Formula & System & Theory & Remark & Calculated HOMO–LUMO gap of the thin slab before the step, including surface states [eV] & Highest occupied orbital energy of the initial slab on the absolute vacuum scale [eV] & Energy of the lowest unoccupied state of the initial slab, referenced to vacuum [eV] & Calculated E_g of the thin slab at the TS, surface states included [eV] & Calculated electronic band gap of the product-adsorbed thin slab, with surface states included [eV] \\
\hline
bare β-Si3N4(10-10) & etch step *NH + HF(g) → F (on 1 Si) + *NH-H (HF splitting its H-F bond; once the site has reacted with 1 HF), 1.32 nm² cell & HSE06-D3(BJ)//r2SCAN+rVV10 & the surface is metastable, as it has a lower form & 2.67 & -5.67 & -3.00 & 2.64 & 2.77 \\